Simulation summary

We ran r²SCAN+rVV10 on the reaction SnCl4(g) → SnCl3* + Cl* (dissociative adsorption; SnCl3 goes to the Si rest atom and Cl to the Si adatom) at an adatom and the nearest rest atom (bare Si and bare Si) on bare Si(111) 2×2 surface with Si adatoms (1.54 nm² supercell) and found that its length of the new Sn-Si bond in the product is 2.57 Å and its length of the new Cl-Si bond in the product is 2.06 Å.